amorphous multicomponent oxide with In, Ga and Zn cations in a mole ratio of 2:1:2, In atom (bonded to 5 O; 3.92 Å from the defect) at interstitial H (charge -1; as H on metal; nearest metals Ga at 1.7 Å, In at 1.9 Å, In at 3.0 Å, Ga at 3.0 Å and In at 3.2 Å)
functional: r2SCAN meta-GGA
remark: not checked against measurements; a learned potential made the glass; usually not the lowest form at this charge; without the cell's charged background, about 0.2 eV higher per unit of positive charge; with the core hole its sign may differ
initial-state contribution to the In 1s binding energy shift from the average over In atoms in the defect-free film: 0.02 eV
In 1s binding energy shift in the initial-state approximation, relative to the same atom without the defect: -0.04 eV

amorphous In-Ga-Zn oxide (In:Ga:Zn = 4:1:1), In atom (bonded to 6 O; 2.38 Å from the defect) at interstitial H (charge -1; as a hydroxyl; nearest metals In at 2.4 Å, In at 2.5 Å, In at 2.8 Å, In at 2.9 Å and In at 2.9 Å)
functional: r2SCAN meta-GGA
remark: not checked against measurements; a learned potential made the glass; it may ionize in a larger cell; metals trap two of the electrons, and in HSE06 such forms are almost never as stable as charge +1; includes a lasting rearrangement of the glass; without the cell's charged background, about 0.2 eV higher per unit of positive charge; with the core hole its sign may differ
initial-state contribution to the In 1s binding energy shift from the average over In atoms in the defect-free film: 0.38 eV
In 1s binding energy shift in the initial-state approximation, relative to the same atom without the defect: 0.08 eV

a-InGaZnO4 model prepared by cooling at 3 K/ps, In atom (with a share of the trapped electrons; neighbours O at 2.09, 2.22, 2.32 and 2.33 Å; nearest metal Zn at 2.49 Å; 3.37 Å from the defect) at interstitial H (charge -1; as a hydroxyl; nearest metals Ga at 2.3 Å, Zn at 2.5 Å, Zn at 2.6 Å, In at 3.0 Å and Zn at 3.1 Å)
functional: r2SCAN meta-GGA
remark: not checked against measurements; a learned potential made the glass; it may ionize in a larger cell; metals trap two of the electrons, and in HSE06 such forms are almost never as stable as charge +1; without the cell's charged background, about 0.2 eV higher per unit of positive charge; with the core hole its sign may differ
initial-state contribution to the In 1s binding energy shift from the average over In atoms in the defect-free film: -0.10 eV
In 1s binding energy shift in the initial-state approximation, relative to the same atom without the defect: -0.65 eV

amorphous ternary oxide containing indium and zinc in a mole ratio of 2 to 1, In atom (bonded to 4 O and 1 H; to 5 O without the defect; 1.87 Å from the defect) at an O vacancy holding two H (charge 0; as two H on metals; the missing O was bonded to 2 In and 2 Zn; nearest metals In at 2.1 Å, Zn at 2.2 Å, Zn at 2.3 Å, In at 2.3 Å and Zn at 3.3 Å)
functional: r2SCAN meta-GGA
remark: not checked against measurements; a learned potential made the glass; with the core hole its sign may differ
initial-state contribution to the In 1s binding energy shift from the average over In atoms in the defect-free film: 0.37 eV
In 1s binding energy shift in the initial-state approximation, relative to the same atom without the defect: 0.19 eV